Calculations on the complex formed by the Ga vacancy and a Ge-for-Ga substitution in wurtzite GaN (charge +1, spin 3/2, about C1 symmetry, nucleus: Ga with 4 N at 1.93 to 1.94 Å, 1.93 Å from the atom with the most spin) with hybrid DFT (HSE06) (remark: the ground state is unsure) yield a ⁶⁹Ga quadrupole coupling constant of 9.93 MHz, a η<sub>Q</sub> of 0.47, a spin density integrated over the atom's Voronoi cell of -0.004 electrons, an atomic s spin population ρ<sub>s</sub> (PAW sphere) of -0.006 electrons, a PAW-sphere p spin population of the atom of -0.011 electrons and a d contribution to the site's PAW-sphere spin magnetisation of 0.010 electrons.